According to GGA-PBEsol, KBi4O6I (P6/mmm) has a formation energy per atom of -1.1 eV per atom.